Relaxed structures from a DFT study of CH3CH(C)NCHCNC(CH)CH2 adsorbed on Ni(111)

They can include metastable forms and reference structures, such as a clean host or a free molecule. Learned potentials proposed many of the starting structures, and made any amorphous part.

A slab (C8H8N2Ni100, net moment 59.9 μB), relaxed in rev-vdW-DF2 with the first 50 atoms held:
118
Lattice="12.3637 0 0 -6.1818 10.7072 0 0 0 22.5" pbc="T T F"
Ni 0 0 6
Ni 2.473 0 6
Ni 4.946 0 6
Ni 7.418 0 6
Ni 9.891 0 6
Ni -1.236 2.141 6
Ni 1.236 2.141 6
Ni 3.709 2.141 6
Ni 6.182 2.141 6
Ni 8.655 2.141 6
Ni -2.473 4.283 6
Ni 0 4.283 6
Ni 2.473 4.283 6
Ni 4.946 4.283 6
Ni 7.418 4.283 6
Ni -3.709 6.424 6
Ni -1.236 6.424 6
Ni 1.236 6.424 6
Ni 3.709 6.424 6
Ni 6.182 6.424 6
Ni -4.946 8.566 6
Ni -2.473 8.566 6
Ni 0 8.566 6
Ni 2.473 8.566 6
Ni 4.946 8.566 6
Ni 0 1.428 8.019
Ni 2.473 1.428 8.019
Ni 4.946 1.428 8.019
Ni 7.418 1.428 8.019
Ni 9.891 1.428 8.019
Ni -1.236 3.569 8.019
Ni 1.236 3.569 8.019
Ni 3.709 3.569 8.019
Ni 6.182 3.569 8.019
Ni 8.655 3.569 8.019
Ni -2.473 5.71 8.019
Ni 0 5.71 8.019
Ni 2.473 5.71 8.019
Ni 4.946 5.71 8.019
Ni 7.418 5.71 8.019
Ni -3.709 7.852 8.019
Ni -1.236 7.852 8.019
Ni 1.236 7.852 8.019
Ni 3.709 7.852 8.019
Ni 6.182 7.852 8.019
Ni -4.946 9.993 8.019
Ni -2.473 9.993 8.019
Ni 0 9.993 8.019
Ni 2.473 9.993 8.019
Ni 4.946 9.993 8.019
Ni 1.235 0.724 10.014
Ni 3.711 0.719 10.016
Ni 6.183 0.716 10.027
Ni 8.656 0.714 10.021
Ni 11.116 0.736 10.008
Ni 4.946 2.86 10.025
Ni 7.423 2.868 10.028
Ni 9.893 2.862 10.036
Ni -1.232 4.975 10.03
Ni 3.704 4.989 10.027
Ni 6.19 5.009 10.029
Ni -2.487 7.133 10.022
Ni 0.001 7.132 10.022
Ni 2.462 7.125 10.045
Ni 4.949 7.128 10.029
Ni -3.72 9.27 10.026
Ni -1.243 9.278 10.026
Ni 1.241 9.278 10.022
Ni 3.718 9.276 10.025
Ni 6.188 9.254 10.01
Ni 2.452 2.841 10.069
Ni 0.008 2.859 10.074
Ni 1.226 4.987 10.067
Ni 8.668 5.014 10.077
Ni 7.437 7.142 10.098
Ni 4.961 0.009 12.023
Ni 3.753 2.136 12.017
Ni 6.184 2.14 12.029
Ni 8.613 2.099 12.012
Ni 2.544 4.274 12.034
Ni 4.96 4.289 12.03
Ni 7.379 4.282 12.026
Ni 3.708 6.416 12.028
Ni 6.187 6.432 12.043
Ni -1.247 6.473 11.978
Ni 4.906 8.527 12.026
Ni -2.452 8.58 12.008
Ni 0.014 8.61 12.01
Ni 2.468 8.566 12.025
Ni 6.127 10.639 11.954
Ni -3.658 10.68 12.038
Ni 1.233 10.702 12.027
Ni 3.683 10.684 12.008
Ni 11.109 2.105 12.085
Ni 9.81 4.219 12.091
Ni 1.233 6.45 12.097
Ni 1.308 2.09 12.183
Ni 0.129 4.273 12.23
Ni -3.686 6.471 12.219
Ni -4.959 8.591 12.245
C -4.972 10.175 13.216
C -0.207 5.769 13.437
C -0.906 3.382 13.547
C -1.639 5.512 13.839
N 0.677 1.636 13.949
N -1.968 4.178 13.985
C -2.675 6.511 14.038
C -0.529 2.161 14.208
H 0.452 6.194 14.22
H -2.337 7.5 14.366
C 1.012 0.287 14.481
H 8.802 6.143 14.576
H 3.094 0.783 14.818
H 11.191 1.728 14.989
H -6.029 10.596 15.056
C 2.251 0.344 15.373
H -3.653 10.034 15.686
H 2.049 0.953 16.267
